Calculated properties

Formula & Space group & Functional & Result \\
\hline
La3IrTe2 & Fddd & r²SCAN+rVV10 & calculated electronic band gap E_g with SOC included 0.00 eV \\
EuGe₂Ir₂ & I4/mmm & r2SCAN & bare Drude plasma energy 3.80 eV; minimum Drude plasma frequency over polarization directions 3.20 eV; lowest plasmon excitation energy 15.35 eV; absorptance averaged over the solar spectrum in the opaque limit 50 %; T_lum (film thickness 10 nm) 33 %; width of the photon-energy range with hyperbolic dispersion 0.00 eV \\
Ge₅SbY₈ & I-4 & r2SCAN & total spin moment M_spin with spin–orbit coupling (SOC) 0.75 μB per formula unit \\
Sc4GeCSb & Cmcm & r2SCAN & electric field gradient V_zz at Ge -4.27 ×10²¹ V/m²; germanium electric field gradient (EFG) asymmetry parameter 0.03; magnitude of e²qQ/h at the Ge site 20.2 MHz; highest NQR transition frequency for Ge 3.37 MHz; electric field gradient V_zz at C 0.69 ×10²¹ V/m²; carbon electric field gradient (EFG) asymmetry parameter 0.00 \\
C4H3FN2O2 & P21/c & r²SCAN+rVV10 & calculated minimum direct band gap 3.56 eV \\
Sb₂SrZr & R3m & r²SCAN+rVV10 & unscreened plasma frequency 2.48 eV; √⟨v_F²⟩ 5.43 ×10⁵ m/s; product of electrical resistivity ρ and carrier mean free path λ 45.4 ×10⁻¹⁶ Ω m²; plasma frequency along the direction where it is lowest 2.03 eV; largest intraband plasma frequency 2.67 eV; resistivity × MFP along the best axis 39.9 ×10⁻¹⁶ Ω m² \\
Bi₄Hf₃Ni₄ & I-42m & r2SCAN & elastic tensor component C11 195 GPa; elastic tensor component C12 65.5 GPa; elastic tensor component C13 64.8 GPa; elastic tensor component C33 189 GPa; elastic tensor component C44 55.5 GPa; elastic tensor component C66 60.9 GPa \\
In₅IrNa & P4/mmm & r2SCAN & heat of formation -0.24 eV atom⁻¹ \\
KNiO₈Se₂ & P-1 & r²SCAN+U & elastic tensor component C45 0.2 GPa; elastic tensor component C46 1.9 GPa; elastic tensor component C56 4.0 GPa \\
Cl₆Cs₂KPm & P2₁/c & r²SCAN+rVV10 & effective electron mass at 6° to the ab-plane normal 2.6 m_e; b-axis electron effective mass 4.0 m_e; m_e* at 6° from a 5.1 m_e \\
MnNi5S & P4/mmm & r2SCAN & unscreened plasma frequency 2.28 eV; √⟨v_F²⟩ 2.45 ×10⁵ m/s; product of electrical resistivity ρ and carrier mean free path λ 26.1 ×10⁻¹⁶ Ω m²; plasma frequency along the direction where it is lowest 2.17 eV; largest intraband plasma frequency 2.33 eV; resistivity × MFP along the best axis 23.3 ×10⁻¹⁶ Ω m² \\
PtRh₆Zn & C2/m & r2SCAN & heat of formation -0.11 eV atom⁻¹ \\
Ba₂Mn₃O₁₈Se₆ & P2₁/c & r²SCAN+U & dE_g/dP -50.7 meV/GPa; calculated band gap volume deformation potential 2.17 eV; calculated a_V (lowest direct gap) 2.11 eV; d ln M/d ln V 0.09; bulk modulus of elasticity 42.7 GPa \\
C₃H₄N₄Na₂O₇ & C2/c & r²SCAN+rVV10 & modulus of rigidity (G) 11.4 GPa; modulus of elasticity in tension 30.4 GPa; ν 0.33; ρ_calc 2.06 g/cm3; bulk modulus of elasticity 27.8 GPa; universal elastic anisotropy index 3.0 \\
CuInSr & C2/m & r2SCAN & N_4d(E_F) of Sr in states/(eV·Sr atom) 0.44; N_3d(E_F) of Cu in states/(eV·Cu atom) 0.090; N_5s(E_F) of In in states/(eV·In atom) 0.059; N_5p(E_F) of In in states/(eV·In atom) 0.69 \\
Nb4FeNi & P4/mcc & r2SCAN & μ_0M_s 0.12 T; spin polarisation at the Fermi level 8 % \\